Calculated properties

r2SCAN ΔSCF on r2SCAN+rVV10 geometries run on am-HfO2 with a surface OH concentration of 6.7 per nm², Ta atom (bonded to 5 N, and to O of the surface) of intact adsorbed Ta(NMe2)5, adsorbed at a surface density of 0.84 × 10¹⁴ per cm² (remark: its lab check passed, but had no case like this; one small patch, and a learned potential made the glass; its calibration, in a metal, may not carry over; a bond of the surface opens; less sure for a transition metal in a compound) finished: Ta 4f7/2 binding energy (referenced to the vacuum level of the adsorbate-free surface, calibrated to one measured line) = 29.40 eV
transition-state theory on r2SCAN+rVV10 run on NH2-terminated α-cristobalite SiO2(101) (4.9 groups per nm²), reaction N-H* + SiH2(NEt2)2 → N-SiH2(NEt2)* + HNEt2 (first ligand exchange), 1.63 nm² supercell (remark: this method missed its lab check on barriers; the surface is metastable, as it has a lower form) finished: log_10 k(100 °C) for barrier crossing by the adsorbed reactant (k in s⁻¹) = -6.2, log_10 k(200 °C) for barrier crossing by the adsorbed reactant (k in s⁻¹) = -2.3, log_10 k(300 °C) for barrier crossing by the adsorbed reactant (k in s⁻¹) = 0.3, log_10 k(400 °C) for barrier crossing by the adsorbed reactant (k in s⁻¹) = 2.0
rev-vdW-DF2 run on (0001)-oriented α-Al2O3 with a hydroxylated surface (15.3 bridging OH sites/nm²), band of the O-H stretch of hydrogen-bonded OH bonded to three Al (one mode per cell) at the reacting site after the step O-SiMe3* + AlMe3 → O-AlMe2* + SiMe4 (earlier: SiMe3(NMe2) binds at O-H and loses NMe2 as HNMe2), cell area 1.4 nm² (remark: such values missed their lab check in r2SCAN+rVV10; the product may have lower forms) finished: harmonic vibrational frequency = 3094 cm⁻¹